Calculated properties

Calculations on the reaction CNH2* → NH2* + C* on Al/Ni-terminated NiAl(110) with rev-vdW-DF2 yield a breaking C-N bond distance at the TS of 2.20 Å, an imaginary frequency of the transition state (magnitude, rigid slab) of 232 cm^-1, a Q_ads^TS (Bader, net) of -1.97 e and a ZPE correction to Ea,fwd of -0.06 eV. Calculations on tetrakis(dimethylamido)hafnium adsorbed on a full inhibitor layer of ethanol (bound by EtOH → C2H5O* + ½ H2; 5.9 per nm²) on Mo(110) (clean surface) (slab cell with a surface area of 1.54 nm²) with r²SCAN+rVV10 (remark: not checked against measurements) yield a molecular ΔE_ads (negative for binding) of -0.63 eV. Calculations on the gas-phase reaction [Zn(iPr)2]2 → 2 Zn(iPr)2 with ωB97M(2)//PBE0-D3(BJ) (remark: not checked against measurements; the dimer is a loose pair) yield a ΔH_diss at 298 K of 33.4 kJ/mol. Calculations on 3C-SiC:Sn (F-43m, [Sn] = 1.8×10²¹ cm⁻³, 3.7% of C sites) (neutral dopants arranged periodically, fixed undoped r2SCAN cell, without spin-orbit interaction) with LAK on r²SCAN geometries (remark: not checked against measurements) yield a CB group velocity divided by that of the pristine host, corrected for supercell folding and taken at the level one electron per impurity atom would reach of 1, a spectral weight of the unfolded conduction band at the level corresponding to one electron per dopant of 79 %, a Sn character of the conduction band at the Fermi level corresponding to one electron per dopant of 5.8 % and a projection of the pristine host conduction band onto the atom the dopant replaces, at the Fermi energy assuming one electron per dopant of 1.1 %. With LAK + Landauer transport, we obtain for oxygen as an interstitial impurity at the asymmetric 35.4° Σ27 boundary (1 -4 1)∥(-11 -4 5) of bcc tungsten (rank 12 among 88 sites, lowest MLIP energy first, solute density 0.78 nm⁻²) (remark: the same calculation in r2SCAN missed its lab check on pure metals' clean boundaries) an additional specific resistance due to the solute of -0.060 fΩ m², an areal resistance of 1.60 fΩ m², a mean electron reflection probability for incidence from the (1 -4 1) grain of 55.3 %, a mean electron reflection probability for incidence from the (-11 -4 5) grain of 53.6 % and a Landauer G/A of 0.3412 ×10¹⁵ S/m². With r²SCAN+rVV10, we obtain for one Ni atom on free-standing monolayer 1T-ZrS2 with two S vacancies, one in each face and as close as they can be (where it lands) a net Bader charge of Ni of -0.56 e, a shortest Ni-S distance of 2.21 Å and a shortest Ni-Zr distance of 2.55 Å. With r²SCAN-D4//PBE0-D3(BJ), we obtain for the gas-phase reaction Pb(NEtMe)4 → Pb(NEtMe)3 + NEtMe (remark: not checked against measurements) a bond dissociation energy at 298 K (as an enthalpy) of 53.0 kJ/mol. With rev-vdW-DF2, we obtain for Rh(CH2CHCHCH)Cp adsorbed on Rh(111) a q_Bader(ads) of 0.01 e, an adsorbate-induced work function change, one adsorbate per 1.57 nm² of -1.02 eV and an upper end of the adsorbate's harmonic vibrational spectrum of 3153 cm^-1. Calculations on Lu2Ni3Si5 [Ibam] (r2SCAN structure, axes c < a < b) with DFT-PBEsol yield a ballistic conductance per unit area across the (001) plane of 0.351 ×10¹⁵ S/m², a ballistic conductance per unit area across the (100) plane of 0.255 ×10¹⁵ S/m², a ballistic conductance per unit area across the (010) plane of 0.327 ×10¹⁵ S/m², a ballistic conductance per unit area across the (110) plane of 0.292 ×10¹⁵ S/m², a ballistic conductance per unit area across the (101) plane of 0.328 ×10¹⁵ S/m² and a ballistic conductance per unit area across the (011) plane of 0.350 ×10¹⁵ S/m². Calculations on Co at an interstitial site in zinc(II) oxide with r²SCAN with HSE06 band edges (remark: a lower state may be missing) yield a zero-phonon transition energy for hole capture by the q = +1 defect of 2.02 eV, a lattice relaxation energy for hole capture by the +1 charge state of 1.36 eV and an emission bandwidth at 300 K for hole capture by a center of charge +1 of 0.65 eV. With DFT-HSE06, we obtain for a substitutional Mg atom in diamond (carbon) (defect charge +1, spin magnetic moment 3 μB) (remark: from a small supercell, whose images affect the defect strongly) a smallest eigenvalue of the on-site force-constant matrix of Mg of 23.8 eV/Å², an on-site force constant of Mg along the intermediate principal axis of 24.4 eV/Å² and an on-site spring constant k_max of magnesium in the direction of greatest stiffness of 24.4 eV/Å². With LAK on r²SCAN geometries, we obtain for an O atom (bonded to 3 Zn; 2.78 Å from the defect) at interstitial H (charge -1; as a hydroxyl; nearest metals In at 2.6 Å, In at 2.6 Å, Zn at 2.7 Å, Zn at 2.8 Å and Zn at 3.0 Å) in a-InGaZnO (In:Ga:Zn = 2:1:2) (remark: such values missed their lab check; a learned potential made the glass; it may ionize in a larger cell; metals trap two of the electrons, and in HSE06 such forms are almost never as stable as charge +1; includes a lasting rearrangement of the glass) a C_Q (e²qQ/h) of ¹⁷O of 2.81 MHz. With PBE0-D3(BJ)//ωB97X-D3(BJ), we obtain for the oxidative addition Rh(acac)(g) + SiH2Cl2(g) → RhH(SiHCl2)(acac)(g) (acac: acetylacetonate) (remark: the same calculation in ωB97M-V missed its lab check on transition metals' reaction enthalpies; a ground state's spin is unsure; the bond is only partly broken in the product) a H(products) − H(reactants) at 298 K of -214.9 kJ/mol. Calculations on the gas-phase dissociative ionization e⁻ + ScCl2(OMe) → ScCl(OMe) + Cl⁺ + 2 e⁻ with r²SCAN-D4//ωB97X-D3(BJ) (remark: not checked against measurements) yield a 0 K thermochemical limit for the reaction of 18.32 eV. Calculations on gaseous Hf(MeCp)2⁺ (doublet, cation of: bis(methylcyclopentadienyl)hafnium) with ωB97X-D3(BJ) yield a Hirshfeld partial charge on hafnium of 0.68 e, a Hirshfeld charge on each methylcyclopentadienyl ligand of 0.16 e, a Hirshfeld spin population ρ_spin(Hf) of 0.74 and a Hirshfeld spin population on each methylcyclopentadienyl ligand of 0.13. With transition-state theory on ωB97M-V//r²SCAN+rVV10, we obtain for Mo(CO)6 adsorbed on a full inhibitor layer of 1,2,4-triazole (bound by triazole + OH* → C2H2N3* + H2O; 3.4 per nm²) on OH-terminated amorphous SiO2 (4.1 OH nm⁻²) (slab cell with a surface area of 1.45 nm²) (remark: not checked against measurements; one patch of a glass that a learned potential made; the slab has a lower form; with estimated vibrations) a kB T² d ln k_des/dT for molecular desorption at 250 °C of 0.53 eV, a decadic logarithm of the molecular desorption rate constant in s⁻¹ at 150 °C of 10.1, a decadic logarithm of the molecular desorption rate constant in s⁻¹ at 250 °C of 11.3 and a decadic logarithm of the molecular desorption rate constant in s⁻¹ at 350 °C of 12.1. With LAK on r²SCAN geometries, we obtain for an O atom (bonded to 1 In and 3 Zn at 1.91 to 2.16 Å) (the 3rd highest in coupling of 3 such) in amorphous oxide of In and Zn in the atomic ratio 1:3 (undefected host, quenched structure no. 4) (remark: such values missed their lab check; a learned potential made the glass) a C_Q (e²qQ/h) of ¹⁷O of -2.94 MHz. Calculations on the aqueous equilibrium [Hf(OH)2(H2O)6]²⁺ + NH2OH ⇌ [Hf(NH2O)(OH)(H2O)5]²⁺ + 2 H2O (ligand, in any protonation state: hydroxylamine) with LC-ωPBE-D3(BJ)/SMD//B3LYP-D4 with no outer waters (remark: not checked against measurements, and ωB97M-V/SMD's mean absolute error on binding constants is 8.1 log units) yield a log Keq at 25 °C of 7.6. Calculations on an F atom (bonded to Si, and to In of the surface) of intact adsorbed SiF4 on amorphous InGaZnO4 with a surface OH density of 6.9 nm⁻² (surface coverage 0.86 nm⁻²) with r²SCAN ΔSCF on r²SCAN+rVV10 geometries (remark: its lab check passed, but had no case like this; one small patch, and a learned potential made the glass; the surface is metastable, as it has a lower form; a bond of the surface opens) yield a F 1s core-level binding energy (CLBE, from the surface's pre-adsorption vacuum level, aligned to one measured peak) of 690.39 eV. Calculations on the gas-phase dissociative electron attachment e⁻ + Hf(NMe2)3(OEt) → Hf(NMe2)2(OEt) + NMe2⁻ with B2GP-PLYP-D3(BJ)//ωB97X-D3(BJ) (remark: not checked against measurements) yield a 0 K thermochemical limit for the reaction of 3.69 eV. With DFT-HSE06, we obtain for amorphous indium gallium zinc oxide (In:Ga:Zn = 3:2:1 in atomic ratio) with interstitial hydrogen (Fermi level at the conduction band edge, relative to ½H2) (remark: a learned potential made the glass; not checked against measurements; some of its traps are shallow in r2SCAN, and may ionise in a larger cell) a standard deviation of the defect formation energy across sites (q = -1) of 0.45 eV. Calculations on the reaction CH3CCHCCH* → CH2CCHCCH* + H* on Co/Si-terminated CoSi(100) with rev-vdW-DF2 (remark: this method missed its lab check) yield an ETS − EIS, with the adsorbed reactant as initial state of 0.90 eV. Calculations on SiH2OH adsorbate on Mo3Si(110), Si-terminated with optB88-vdW//rev-vdW-DF2 (remark: the same calculation in rev-vdW-DF2 missed its lab check) yield a ΔEf (vs. H2O(g), SiH4(g), H2(g)) of -1.78 eV. Calculations on tetragonal (P42/nmc) HfO2 with Ce on 6.25% of the cation sites (clamped to the polar phase's (001) plane at 0% biaxial strain, in its own lowest orientation, one quasi-random Hf30Ce2O64 cell) with DFT-r2SCAN (remark: the same calculation in r2SCAN+rVV10 missed its lab check; the tetragonal cell has distorted in this method) yield a relative energy with respect to the ferroelectric Pca2_1 film of 68.1 meV per formula unit.